* W15Te6Se10S14 in P-6, gap: HSE06, wavelength: 589, thickness: 500: r2SCAN+rVV10 with independent particles and HSE06's gap polarization anisotropy of the absorption onset 1.34 eV, absorption coefficient at 589 nm 3.89 per μm, maximum theoretical power conversion efficiency (PCE) of a solar absorber layer 500 nm thick 26.3 %, ion-clamped dielectric constant within the independent-particle approximation (IPA) 11.97
* GaSi2P in R3m: an optimally tuned hybrid with spin-orbit coupling theoretical band gap E_g 1.5 eV
* Cu5Be2Si2BS10 in I-4: DFT-r2SCAN bulk modulus K 98 GPa
* Cs6Rb2AuTl6In5 in R-3c: DFT-HSE06 theoretical smallest direct band-gap energy E_g,dir 0.89 eV, theoretical band gap including spin-orbit coupling 0.54 eV
* Al2SiO5 in Cmcm: DFT-r2SCAN E_form -3.1 eV per atom [lab value: Al2SiO5 (sillimanite, Pnma): formation enthalpy -2586.4 kJ/mol (298 K)]
* LaB3O6 in Pca21, temperature: 300: DFT-r2SCAN max. principal κ_L (300 K, BTE, r2SCAN) 9.47 W/m·K, lattice contribution to the thermal conductivity at room temperature (directional average, single isotope per element, r2SCAN + BTE) 7.59 W/m·K, Γ_4ph/Γ_total of heat-carrying phonons at room temperature (r2SCAN, BTE) 3.0 %, phonon mean free path at 50% cumulative lattice thermal conductivity at room temperature (BTE, r2SCAN) 32.4 nm, κ_ph,a (300 K, r2SCAN BTE) 5.81 W/m·K, r2SCAN lattice thermal conductivity κ_L in the b direction at room temperature from the phonon Boltzmann equation 7.12 W/m·K
* FeAlBP3O12 in P63: r2SCAN+U cell volume per atom 11 A^3/atom
* Sr6Ca2YO9 in P-3m1: DFT-r2SCAN phonon-limited resistivity at room temperature along the most conductive direction (r2SCAN, with any spin-orbit correction) 89.14 μΩ·cm
* Ba2Ti3SnO9 in Pmm2: DFT-r2SCAN mass per unit volume 5.71 g/cm3, E_coh 6.22 eV per atom
* BaCr2VO6 in Cmc21: r2SCAN+U max. atomic moment 2.39 μB, net magnetization 0.00 T, E(lowest non-FM order) − E(FM) -21 meV per magnetic atom
* Mg8Ti3TaCO7N4 in P3m1: DFT-r2SCAN width of the transparency window above the lowest plasmon 0.00 eV, energy width of the hyperbolic regime 0.36 eV, C* (CIE L*C*h) 9, CIELAB lightness 37, CIE a* 4, b* -8
* Ti2CuAl5 in P4/mmm, spin-orbit: if heavy: phonons alone in r2SCAN, at 300 K ρ_ph(300 K) from r2SCAN with any SOC correction 9.12 μΩ·cm, electron MFP at room temperature (r²SCAN, incl. SOC correction if any) 17.9 nm